First-principles data

Crystal, Case, Method, Remark, Result
"Σ3 (112) symmetric tilt grain boundary about the [1-10] axis in CsCl-type RuAl, with P substituting for Al", 1.15 solute atoms/nm², r2SCAN, the solute's site lies off the boundary plane, nearest-neighbour P–Ru spacing (minimum) 2.37 Å; nearest-neighbour P–Al spacing (minimum) 2.76 Å; Bader partial charge on the P solute -0.39 e; extra boundary-normal displacement of the grains compared with the clean boundary (positive = expansion) -0.01 Å
P solute at the (10-11)[1-210] STGB in hcp Ru, "Ru-site substitution, solute areal density 7.6 nm⁻²", r2SCAN, -, nearest-neighbour P–Ru spacing (minimum) 2.42 Å; d_min(P-P) 2.70 Å; Bader partial charge on the P solute -0.21 e; extra boundary-normal displacement of the grains compared with the clean boundary (positive = expansion) -0.30 Å